* VBiAl2O6 [#146]: PBEsol net magnetic moment 0.20 μB per atom
* LiNiO2 [#123]: r2SCAN net magnetic moment 0.39 μB per atom
* YFe5 [#191]: PW91 net magnetic moment 1.46 μB per atom
* Fe3NiO6 [#7]: PBE+U net magnetic moment 0.00 μB per atom
* K2MnCo2O4 [#9]: PBE+U net magnetic moment 0.00 μB per atom
* Pd3Co3Si2Ge [#6]: revTPSS net magnetic moment 0.27 μB per atom
* Mg2VCr2O8 [#64]: PBE+U net magnetic moment 0.39 μB per atom
* V2O2Te [#109], at 15 GPa: LDA+U net magnetic moment 0.66 μB per atom